Computed values

Calculations on a freestanding sheet of SnSSe with HSE06 yield a calculated smallest direct gap of 2.127 eV.